[SOGGA] Mn₂FeCoC₄ in I-4, tetragonal, uniaxial strain ε = -3.6% along [001]: DOS within ~0.2 eV of E_F = 0.463 states/eV per atom, spin polarization near the Fermi level = -83.72 %, maximum site-projected spin moment = 0.701 Bohr magnetons
[PBEsol] LaCd₂SiN in Cmcm, orthorhombic: DOS within ~0.2 eV of E_F = 0.255 states/eV per atom
[r2SCAN] Pd4Ag5 in Immm, +3% biaxial strain in the (100) plane: DOS within ~0.2 eV of E_F = 0.430 states/eV per atom, average of the two in-plane principal stresses (tension taken as positive) = 5.817 GPa
[PBEsol] Pt₃Cu₇ in Cm, monoclinic: DOS within ~0.2 eV of E_F = 0.451 states/eV per atom
[LDA] Zr3N in P6322 (remark: doubtful: the average over energy may be far from the value at the Fermi level itself, and can even change the other way): DOS within ~0.2 eV of E_F = 0.709 states/eV per atom
[sX-LDA] MgTaCu4 in F-43m: DOS within ~0.2 eV of E_F = 0.540 states/eV per atom
[r2SCAN] RhAuCu4 in Pmmm, -3% biaxial strain in the (001) plane: DOS within ~0.2 eV of E_F = 0.638 states/eV per atom, average of the two in-plane principal stresses (tension taken as positive) = -4.218 GPa
[PBEsol] FeSi in P2₁/c, monoclinic: DOS within ~0.2 eV of E_F = 0.900 states/eV per atom, spin polarization near the Fermi level = -21.74 %, maximum site-projected spin moment = 0.800 Bohr magnetons
[HSE06] Hf₃Si₅Ge in C2, monoclinic: DOS within ~0.2 eV of E_F = 0.290 states/eV per atom
[r2SCAN] Co₃Cu₃Al₂ in Amm2, orthorhombic, (001) biaxial strain, ε = +1.5%: DOS within ~0.2 eV of E_F = 0.552 states/eV per atom, spin polarization near the Fermi level = -45.23 %, maximum site-projected spin moment = 1.604 Bohr magnetons
[r2SCAN] Ge₃Pb₆C in R3m, rhombohedral: DOS within ~0.2 eV of E_F = 0.232 states/eV per atom
[r2SCAN+D3(BJ)] ZrTiTe₄ in P2/m, monoclinic, (100) biaxial strain, ε = -2.4% (remark: doubtful: the average over energy may be far from the value at the Fermi level itself, and can even change the other way): DOS within ~0.2 eV of E_F = 0.309 states/eV per atom
[r2SCAN] LaCuIn in P6₃/mmc, hexagonal, same cell size and shape as LaZnIn: DOS within ~0.2 eV of E_F = 0.958 states/eV per atom
[r2SCAN] V2CO in P63/mmc, +1.2% shear strain between [0001] and [1-100]: DOS within ~0.2 eV of E_F = 0.550 states/eV per atom, strain energy = 0.408 meV per atom, shear component of the stress tensor = 1.181 GPa
[AM05] VPt in P4/nmm, tetragonal, same cell size and shape as VNi: DOS within ~0.2 eV of E_F = 0.720 states/eV per atom, mean Fermi velocity ⟨v_F⟩ = 3.608 10⁵ m/s
[r2SCAN] Sc2TaC2 in C2/c, -2% biaxial strain in the (001) plane: DOS within ~0.2 eV of E_F = 0.335 states/eV per atom, strain energy = 12.79 meV per atom, average of the two in-plane principal stresses (tension taken as positive) = -7.306 GPa
[rev-vdW-DF2] MgPd₅Al₄ in P4/mmm, tetragonal, (100) biaxial strain, ε = -3%: DOS within ~0.2 eV of E_F = 0.343 states/eV per atom
[HSE12s] TiCo₃B₂ in P6/mmm, hexagonal (remark: doubtful: the cell isn't fully relaxed): DOS within ~0.2 eV of E_F = 0.274 states/eV per atom, spin polarization near the Fermi level = 61.41 %, maximum site-projected spin moment = 1.780 Bohr magnetons
[r2SCAN+D3(BJ)] TiS2 in P63/mmc: DOS within ~0.2 eV of E_F = 0.227 states/eV per atom, isotropic shear modulus μ (Hill approximation) = 23.28 GPa, E_VRH = 59.88 GPa, ΔE vs. 1T structure = 171.7 meV per atom, Poisson's ratio from the Hill-averaged bulk and shear moduli = 0.286
[WC] MoRu4Cu in I422: DOS within ~0.2 eV of E_F = 1.291 states/eV per atom
[optB86b-vdW] TiCr₂S₆ in C2/m, monoclinic, uniaxial strain ε = +1.5% along [010]: DOS within ~0.2 eV of E_F = 0.477 states/eV per atom, spin polarization near the Fermi level = 65.88 %, maximum site-projected spin moment = 2.367 Bohr magnetons
[r2SCAN] FeTi₂Si₂ in P4/mbm, tetragonal, (100) biaxial strain, ε = +1.5%: DOS within ~0.2 eV of E_F = 0.418 states/eV per atom, spin polarization near the Fermi level = -16.81 %, maximum site-projected spin moment = 2.304 Bohr magnetons
[optB88-vdW] W₂Co₂NiRh in C2, monoclinic, (001) in-plane biaxial strain of +1.6%, no out-of-plane cell relaxation: DOS within ~0.2 eV of E_F = 1.058 states/eV per atom
[WC] Co₃Pd in P-6m2, hexagonal, FM spin arrangement: DOS within ~0.2 eV of E_F = 0.989 states/eV per atom, mean Fermi velocity ⟨v_F⟩ = 2.980 10⁵ m/s, spin polarization near the Fermi level = -68.15 %, maximum site-projected spin moment = 1.734 Bohr magnetons
[LAK] Hf₂B₃C in Imm2, orthorhombic: DOS within ~0.2 eV of E_F = 0.268 states/eV per atom
[r2SCAN+SOC] Ru3PtNiAl5 in P4mm, +4.5% shear strain between [001] and [100]: DOS within ~0.2 eV of E_F = 0.381 states/eV per atom
[r2SCAN] MnCd₂ in P4/mmm, tetragonal, same cell size and shape as MnAl₂: DOS within ~0.2 eV of E_F = 0.565 states/eV per atom, spin polarization near the Fermi level = -40.19 %, maximum site-projected spin moment = 3.246 Bohr magnetons
[PBEsol] CoTe in I4/m, tetragonal: DOS within ~0.2 eV of E_F = 0.822 states/eV per atom, isotropic shear modulus μ (Hill approximation) = 35.92 GPa, E_VRH = 96.91 GPa, c11 = 129.0 GPa, c12 = 101.2 GPa, c13 = 74.48 GPa
[r2SCAN+rVV10] VIrRhCo in Pmmm, orthorhombic, at a pressure of 8 GPa: DOS within ~0.2 eV of E_F = 0.504 states/eV per atom, mean Fermi velocity ⟨v_F⟩ = 4.630 10⁵ m/s
[vdW-DF] Y₄Ir₃Au in P4/mmm, tetragonal (remark: doubtful): DOS within ~0.2 eV of E_F = 0.462 states/eV per atom
[r2SCAN] MgTcF₆ in R-3, rhombohedral (remark: doubtful: the average over energy may be far from the value at the Fermi level itself, and can even change the other way): DOS within ~0.2 eV of E_F = 1.987 states/eV per atom
[mBEEF] W₂NbSe₄Te₂ in P3m1, trigonal: DOS within ~0.2 eV of E_F = 0.495 states/eV per atom